Simulation summary

compound  symmetry  case  method  remark  result  measured
Zr₂LaNaO₆  No. 123  lattice parameters set to NaLaTi₂O₆ values  PBEsol  doubtful  hole effective mass mh* harmonically averaged over directions 0.647 m_e  -
chalcopyrite ZnGeP2  I-42d  -1% biaxial strain in the (001) plane  r2SCAN  -  hole effective mass mh* harmonically averaged over directions 0.215 m_e; strain-induced change in total energy 2.022 meV per atom; mean in-plane stress (negative in compression) -1.531 GPa  unstrained ZnGeP2 (chalcopyrite, I-42d): hole mass 0.5 m_e
ZnMgO₂  No. 8  -1% (100) biaxial strain  r2SCAN  doubtful  hole effective mass mh* harmonically averaged over directions 1.196 m_e  -
Na3In2Cl5  C2/m  on the lattice of Na3Ag2Cl5  AM05  doubtful  hole effective mass mh* harmonically averaged over directions 1.180 m_e  -
Zn₅Hg₃S₈  No. 6  uniaxial strain ∥ [010]: +1%  LDA  -  hole effective mass mh* harmonically averaged over directions 0.267 m_e; strain-induced change in total energy 0.404 meV per atom; uniaxial stress (tension positive) 0.677 GPa  -
Cd4SSe2Te  P3m1  -  r2SCAN  -  hole effective mass mh* harmonically averaged over directions 0.281 m_e  -
SnHf₂Sr₃O₉  No. 123  -  r2SCAN  -  hole effective mass mh* harmonically averaged over directions 1.329 m_e  -
beta-BiI  No. 12  +4.5% (001) biaxial strain  PBE+D3(BJ)  doubtful  hole effective mass mh* harmonically averaged over directions 0.495 m_e  -
PdTe₂  -  sheet  r2SCAN  doubtful  hole effective mass mh* harmonically averaged over directions 1.052 m_e  -
HfTi3O8  Cmmm  +3% biaxial strain in the (100) plane  PBE+U  -  hole effective mass mh* harmonically averaged over directions 2.090 m_e  -
In₂YLaO₆  No. 156  P = 3 GPa  r2SCAN  -  hole effective mass mh* harmonically averaged over directions 4.709 m_e  -
PbO  -  sheet, under an in-plane biaxial strain of +1%  PBEsol  -  hole effective mass mh* harmonically averaged over directions 1.460 m_e; strain-induced change in total energy 0.705 meV per atom; avg. in-plane σ2D (tension > 0) 0.531 N/m  -
SrAl2ZrO6  P4/mmm  at 4 GPa  r²SCAN+D3(BJ)  -  hole effective mass mh* harmonically averaged over directions 0.805 m_e  -
Mn₂LiN₂F₂  No. 8  -  PBE+U  not the ground state  hole effective mass mh* harmonically averaged over directions 6.707 m_e; maximum local spin moment 4.091 μB  -
LiH2OCl  Cmcm  +1.5% biaxial strain in the (100) plane  PBE  doubtful  hole effective mass mh* harmonically averaged over directions 1.798 m_e  -
Cd₃MgSe₄  No. 38  uniaxial strain ∥ [100]: -1.5%  r2SCAN  -  hole effective mass mh* harmonically averaged over directions 0.316 m_e; strain-induced change in total energy 0.917 meV per atom; uniaxial stress (tension positive) -0.691 GPa  -
InF  -  sheet  PBEsol  -  hole effective mass mh* harmonically averaged over directions 0.719 m_e  -
VTa₃O₁₀  No. 6  P = 10 GPa  r2SCAN  doubtful  hole effective mass mh* harmonically averaged over directions 2.473 m_e  -
CaTiO3  Pm-3m  on the lattice of PbTiO3  PBEsol  doubtful  hole effective mass mh* harmonically averaged over directions 1.272 m_e  -
Sn₄S₇Se  No. 8  uniaxial strain ∥ [001]: +2%  r2SCAN  -  hole effective mass mh* harmonically averaged over directions 0.742 m_e  -
In₃ScO₆  No. 146  -  PBE  doubtful  hole effective mass mh* harmonically averaged over directions 2.019 m_e  -
FeRbCl₄  No. 123  -  LDA  doubtful: the gap is so narrow that the bands may be inverted  hole effective mass mh* harmonically averaged over directions 0.607 m_e  -
W2MoS6  -  sheet, +4.8% uniaxial strain along a shortest lattice vector  r2SCAN  -  hole effective mass mh* harmonically averaged over directions 1.973 m_e  -
Ga₂SrSe₄  No. 66  -  GLLB-SC  doubtful  hole effective mass mh* harmonically averaged over directions 0.749 m_e  -
HgClI  No. 115  shear strain of +4.5% between the [100] and [001] directions  PBEsol+D3  doubtful  hole effective mass mh* harmonically averaged over directions 0.571 m_e  -
TiO₂(B)  -  -3% (001) biaxial strain  LDA  doubtful  hole effective mass mh* harmonically averaged over directions 4.269 m_e  unstrained TiO2 (anatase, I41/amd): hole mass 0.8 m_e (298 K)
Mg₂BVO₆  No. 146  -  PBEsol  -  hole effective mass mh* harmonically averaged over directions 2.524 m_e  -
Pb₂Cs₂Cl₃I₃  No. 25  -  PBE  -  hole effective mass mh* harmonically averaged over directions 0.269 m_e  -
Ga₃In₂P₂As₃  No. 44  -4.5% strain along [001], no Poisson relaxation  LDA  -  hole effective mass mh* harmonically averaged over directions 0.090 m_e  -
Ge₅SnN₈  No. 6  -  PBE  doubtful  hole effective mass mh* harmonically averaged over directions 5.678 m_e  -
AlIn₂N₃  No. 164  P = 8 GPa  PBEsol  doubtful  hole effective mass mh* harmonically averaged over directions 0.669 m_e  -
corundum-type In₂O₃  No. 167  +1.2% (0001) biaxial strain  PBEsol  -  hole effective mass mh* harmonically averaged over directions 2.785 m_e; strain-induced change in total energy 3.698 meV per atom; mean in-plane stress (negative in compression) 3.692 GPa  -